Simulation summary

A neutral Zn antisite on the Zr site in intermetallic ZrZn2Ga (space group P4/mmm) (32-atom cell, μi = μi(pure element)) was studied in PET-OMAD-S (machine-learned potential), where its formation energy equals 2.77 eV.

When CdS (P63mc) is measured, the electron affinity is 4.5 eV (n-type). The (10-10) surface of wurtzite CdS (14.3-Å-thick slab) was studied in PBE0@PBE, where its electron affinity equals 3.94 eV.

A neutral Si vacancy in SnSiC2 (space group P3m1) (36-atom cell, from the pure elements) was studied in GGA-PBEsol, where its formation energy equals 7.25 eV.

ordered NaZn0.25Hg0.75As (space group I-42m) was studied in GGA-PBEsol, where its formation energy equals -0.24 eV per atom.